r2SCAN+rVV10 gives ZrO2 in the polar orthorhombic Pca2_1 structure doped with Ge at 6.25% of cation sites and containing uncompensated O vacancies at 3.12% of O sites (stress-free, one quasi-random Zr30Ge2O62 cell, uniform polarization reversal with oxygen crossing the cation planes, through Pbcm) (remark: not checked against measurements) a ferroelectric switching barrier of 123.1 meV per formula unit, an energy of the polarization-reversed state with respect to the starting state, for a fixed dopant arrangement of -1.4 meV per formula unit and a Psp (half the switching charge along c) of 71.7 μC/cm2.
r2SCAN+rVV10 gives the reaction C6H4N3* + H2 → benzotriazole + H* at a full inhibitor layer of benzotriazole (bound by benzotriazole + OH* → C6H4N3* + H2O; 3.6 per nm²) on a-Al2O3 slab with 7.2 surface OH per nm² (1.11 nm² cell) (remark: this method missed its lab check on layers' densities and losses; includes a surface proton's move; one patch of a glass that a learned potential made; other bonds change too; the slab has a lower form) a transition-state energy relative to the adsorbed state of 1.59 eV.
PBE0-D3(BJ)//ωB97X-D3(BJ) predicts that GaH(PH3)(g) dissociating to GaH(g) and PH3(g) (remark: not checked against measurements) has a bond dissociation energy at 0 K of 0.31 eV.
r²SCAN gives a Zn atom (bonded to 4 O; 3.19 Å from the defect) at interstitial H (charge -1; as a hydroxyl; nearest metals Zn at 2.5 Å, Zn at 2.5 Å, Zn at 2.7 Å, In at 2.9 Å and Zn at 3.1 Å) in amorphous In-Zn oxide (In:Zn = 1:2) (remark: such values missed their lab check; a learned potential made the glass; it may ionize in a larger cell; metals trap two of the electrons, and in HSE06 such forms are almost never as stable as charge +1; includes a lasting rearrangement of the glass) a zinc-67 quadrupolar coupling C_Q of 28.4 MHz and a quadrupolar asymmetry parameter ηQ of 0.71.
ωB97M-V//PBE0-D3(BJ) predicts that the gas-phase reaction V(SiH3)Cl3 → VCl3 + SiH3 (remark: not checked against measurements; unsure, as CCSD(T) disagrees) has a bond dissociation energy at 298 K (as an enthalpy) of 132.5 kJ/mol, a ΔrG (298 K, 1 bar) of 88 kJ/mol, a ΔrG (500 K, 1 bar) of 56 kJ/mol and a ΔrG (700 K, 1 bar) of 25 kJ/mol.
r2SCAN+rVV10 on r2SCAN geometries gives the recoil ejection of Cl from the surface of H-passivated Si(111) (initially one H per top-layer Si) with HCl added at a coverage of 5.2 nm⁻² (kick along the outward normal to the Cl atom, which has 1 Cl-Si bond to the surface and is outermost, 1.15 nm² cell at 0 K) (remark: the same calculation in r2SCAN missed its lab check on differences between elements' cohesive energies) an unrelaxed binding energy of Cl (cost of removal as a neutral atom, all atoms fixed) of 4.53 eV.
vdW-DF2 gives H2S(ads) on clean Pt(111) (coverage 0.94 per nm², intact) (remark: the same calculation in r2SCAN+rVV10 missed its lab check) an adsorption energy, negative when adsorption is favourable of -0.70 eV.
r2SCAN on HSE06 geometries gives a germanium vacancy (V(Ge)) in rutile germania in P42/mnm, tetragonal (charge -1, spin 1/2, about Cs symmetry, nucleus: O with 1 O at 1.33 Å, part of the defect and with the most spin) (remark: the state is in doubt; in a test radical the isotropic part was over 25% off the all-electron value) a ¹⁷O A_iso of -100 MHz and a ¹⁷O dipolar hyperfine coupling T (A∥ = a_iso + 2T) of -130 MHz.
r²SCAN gives the Σ31 (7-32)[11-2] symmetric tilt grain boundary in fcc Al a radius of the largest sphere that contains no nucleus of 2.34 Å.
transition-state theory on r2SCAN+rVV10 gives the reaction Si-O + NH3 → Si-NH2 + H-O of one molecule with one Si-O bond in porous organosilicate glass (SiCOH) with a CH3:Si ratio of 2:3 (Si27C18O45H54 model) (at one 1.64 Å bond picked for a low transition state, with the attacked Si bonded to 3 O and 1 C, and the leaving O to 2 Si at an angle of 128° to the bond) (remark: not checked against measurements; the glass is a bond-switching model; no tunnelling or back reaction) a log10 of the frequency factor in s⁻¹ at 900 °C, zero-point term included of 11.2.
ωB97M-V/SMD//B3LYP-D4 gives the second transition state in the aqueous cleavage of the Si-O bond of Si(CH3)(OH)2-OSi(OH)3 (a cluster model of a low-k organosilicate) by HF (3 further explicit waters, etchant at 1 mol/L, associative path; at this point: Si-O breaks and H transfer) a Si–O(leaving group) Wiberg bond index of 0.41, an IAO-derived charge of the silicon center of 1.83 e and a partial charge on the leaving oxygen from intrinsic atomic orbital analysis of -0.96 e.
r2SCAN+rVV10//rev-vdW-DF2 gives the elementary step MoH(CO)2* + * → Mo(CO)2* + H* on Mo(110) (remark: this method puts whole depositions too far uphill) a ΔE of reaction with adsorbates at infinite separation of 0.03 eV.
RPBE//r2SCAN+rVV10 gives the reaction Si-H* + MoO2Cl2 → Si-MoO2Cl* + HCl (ligand exchange on a hydrogen-ended surface) on 4H-SiC(0001), with one H on each top Si atom (0.98 nm² cell) (remark: not checked against measurements; a spin crossing wasn't calculated; on the hexagonally stacked one of this polytype's two terraces; the saddle covers only part of the step) a forward reaction barrier from the adsorbed state of 1.75 eV and a transition-state energy relative to the separated reactants of 1.89 eV.
r2SCAN+rVV10 predicts that O2 on the 0.5 ML threefold-O (2×1) precovered W(110) surface (coverage 0.88 per nm², intact) (remark: a lower site may have been missed; at best metastable, as a reacted form is lower in r2SCAN+rVV10) has a Bader charge on the adsorbate (net, positive for electron loss) of -1.15 e, a Δφ upon adsorption of 0.37 eV and an absolute Hirshfeld spin moment of the adsorbate of 0.00 μB.
DD-PBE0 predicts that F_O in amorphous In-Ga-Zn-O (In:Ga:Zn = 1:1:4) (at an O site originally bonded to Zn at 1.91 Å, Zn at 1.95 Å, Zn at 1.96 Å, In at 2.18 Å, Fermi level at the conduction band minimum, against ½F2 and ½O2) (remark: a learned potential made the glass; not checked against measurements; one site in one model) has an E^f (q = +1) of -0.56 eV.
transition-state theory on rev-vdW-DF2//r2SCAN+rVV10 predicts that tricarbonyl(trimethylenemethane)ruthenium adsorbed on a-TiO2 slab with 4.1 surface OH per nm² (1.46 nm² cell) (remark: not checked against measurements; one patch of a glass that a learned potential made) has an Arrhenius activation energy of molecular desorption at 250 °C of 0.56 eV, a log10 of the rate coefficient for molecular desorption in s⁻¹ at 150 °C of 10.5, a log10 of the rate coefficient for molecular desorption in s⁻¹ at 250 °C of 11.8 and a log10 of the rate coefficient for molecular desorption in s⁻¹ at 350 °C of 12.6.